Simulation summary

HSE06 ΔSCF on r2SCAN+rVV10 geometries gives a surface Zn atom (bonded to 4 O, and to O of the adsorbate; 2.5 Å below the adsorbate-free surface's top heavy atom) beside reacted CO2 (turned into CHO3 (with OH from the slab, on In and Zn)) on amorphous InGaZnO₄ surface at a coverage of 6.9 OH per nm² (adsorbed at an areal density of 0.86/nm²) (remark: its lab check passed, but had no case like this; one small patch, and a learned potential made the glass; the surface is metastable, as it has a lower form; other products may be lower) a core-level Zn 2p3/2 binding-energy shift (relative to the substrate's own line) of 0.17 eV.